Simulation summary

Hg6Te5Se (Pm) by MS-B86bl -> computed bandgap energy 0.00 eV
NiPt3Ag5 (Imm2) by r2SCAN -> computed bandgap energy 0.00 eV
ScAlN2(001) surface (P4/nmm), film thickness 8.4 Å by r²SCAN+rVV10 -> computed bandgap energy 1.19 eV
Zr4Rh4Sb3As (P-43m) by r2SCAN -> computed bandgap energy 1.34 eV
Nb4CuGaC2(11-20) surface (P-6m2), film thickness 6.2 Å by HSE06 -> computed bandgap energy 0.00 eV
TiTa6Nb2(0001) surface (P-3m1), film thickness 17.0 Å by HSE06 -> computed bandgap energy 0.00 eV
Na3Ca2BiO6 (Fddd), (001) surface, 10.0 Å film by HSE06 -> computed bandgap energy 3.15 eV
TiSn3O8 (Immm) by HSE06 -> computed bandgap energy 3.82 eV
MgZnMo2O8 (P2) by HSE06 -> computed bandgap energy 3.89 eV
TbRu2P2 (I4/mmm) by PBEsol+DMFT (remark: 4f levels left out) -> computed bandgap energy 0.00 eV
D022 TaNi3 (I4/mmm), (100) surface, 7.2 Å film by r²SCAN+rVV10 -> computed bandgap energy 0.00 eV
NaInSe2(11-20) surface (R-3m), film thickness 9.9 Å by LAK -> computed bandgap energy 1.68 eV
MgCdZn3Te5(010) surface (Cm), film thickness 4.4 Å by HSE06 -> computed bandgap energy 3.18 eV
Rh2NiAl (Fm-3m), (110) surface, 8.3 Å film by HISS -> computed bandgap energy 0.00 eV
SrAgAuSiTe3Se (P1) by PBEsol -> computed bandgap energy 0.58 eV
Nb5Mo4Co(110) surface (P4/mmm), film thickness 6.8 Å by HSE06 -> computed bandgap energy 0.00 eV